Computed values

PET-OMat-S (machine-learned potential) predicts that V2MoIr (space group Fm-3m) (remark: without LO-TO splitting) has a top optical phonon of 228 cm-1.